DFT results

Experimentally, NiSi2 (Fm-3m) has a work function of 5.03 eV. When the (111) surface of NiSi2 (Fm-3m) (6.2 Å film) is calculated with DFT (LDA), the work function is 4.6 eV. When TiHf2N3 (001) (Immm) (4.7 Å thick film) is calculated with DFT-PBE, the work function is 3.7 eV. Experiment gives Au (Fm-3m) a work function of 5.1 eV (approximate). When hcp Au (0001) (P63/mmc) (7.3 Å thick film) is calculated with DFT-PBE (remark: doubtful: the k-mesh, or the interpolation on it, may be too coarse), the work function is 5.3 eV. We ran DFT (LDA) on a slab model of the (10-10) surface of CoRe3 (thickness ≈ 9 Å) and found that its work function is 5.0 eV. When IrLaP (110) (I41md) (4.4 Å thick film) is calculated with DFT-r2SCAN, the work function is 2.8 eV. When MgSi (010) (P-1) (5.8 Å thick film) is calculated with DFT-PBEsol, the work function is 3.3 eV. We ran r²SCAN+D3(BJ) on a 2D sheet of SnTaS2Se2 (Pm) (2-layer) (remark: doubtful) and found that its work function is 5.3 eV. We ran DFT-PBE on FeNi (10-10) (R-3m) (5.8 Å thick film) and found that its work function is 4.5 eV.